| formula | symmetry | functional | remark | ρ_calc [g/cm^3] | average nearest-neighbor distance [Å] | lattice constant a [Å] | c-axis length [Å] | Rh-site bond length averaged over the 12 nearest neighbours [Å] |
|---|---|---|---|---|---|---|---|---|
| Rh3Ni | P-6m2, no. 187 | r²SCAN | not the ground state; doubtful | 11.68 | 2.576 | 2.680 | 8.397 | 2.655 |